the reaction CH2* → CH* + H* on Mo(111) by harmonic transition-state theory on r2SCAN+rVV10//rev-vdW-DF2 (remark: the same calculation in rev-vdW-DF2 missed its lab check on barriers) => log10 of the forward rate constant in s⁻¹ at 200 °C 11.2, log10 of the forward rate constant in s⁻¹ at 300 °C 11.5, log10 of the forward rate constant in s⁻¹ at 400 °C 11.7, common logarithm of the rate constant of the back reaction in s⁻¹ per site, at 300 °C and unit coverages 5.8
elementary step CHCHCHCHC* + O* → CHCCHCHC* + OH* on Ru(10-11) by harmonic transition-state theory on r2SCAN+rVV10//rev-vdW-DF2 (remark: the same calculation in rev-vdW-DF2 missed its lab check on barriers) => log10 of the site-normalized forward rate constant in s⁻¹ at unit coverages, 200 °C -4.9, log10 of the site-normalized forward rate constant in s⁻¹ at unit coverages, 300 °C -1.7, log10 of the site-normalized forward rate constant in s⁻¹ at unit coverages, 400 °C 0.6, common logarithm of the rate constant of the back reaction in s⁻¹ per site, at 300 °C and unit coverages 2.3